Crystal; Symmetry; Case; Method; Theoretical maximum bandgap in the neighbourhood of the Fermi energy [eV]; Theoretical HOMO-LUMO gap [eV]
Al₃As₂Sb; P1; Sn replacing Al (Sn_Al) (site 4 of 6), on 1 of 12 sublattice sites; HSE06; 0.875; 0.000
RbKAuSb; P21/m; -; HSE06; 1.451; 1.451